r2SCAN run on WO3 in P21/c finished: calculated band gap = 2.2 eV [observed: WO3 (phase not stated): band gap = 2.7 eV (indirect, approximate)]